Computed values

Calculations on antifluorite diiridium phosphide (111) (film 9.7 angstroms in thickness) with LDA yield an electronic density of states near the Fermi level (within about 0.2 eV) of 0.333 states/eV per atom.
Calculations on the (101) facet of CuO (cupric oxide) (#131) (film 10.3 angstroms in thickness) with RPBE yield an electronic density of states near the Fermi level (within about 0.2 eV) of 0.621 states/eV per atom.
With PBEsol, we obtain for VTiO4 (010) (#65) (film 6.6 angstroms in thickness) an electronic density of states near the Fermi level (within about 0.2 eV) of 0.252 states/eV per atom, a DOS spin polarization near E_F of 99.55 % and a largest atomic spin magnetic moment of 0.974 μ_B.
Calculations on Cu2Pt (010) (#11) (film 4.0 angstroms in thickness) with PBEsol yield an electronic density of states near the Fermi level (within about 0.2 eV) of 0.709 states/eV per atom.